Computed values

HSE gives Pb₄SnS₅ [#166] a calculated E_g^dir of 0.446 eV. PET-MAD-S 1.6 (machine-learned potential) gives a V₃Au₂(110) slab [#139] (4.3 Å film) a surface energy γ of 1.7 J/m^2.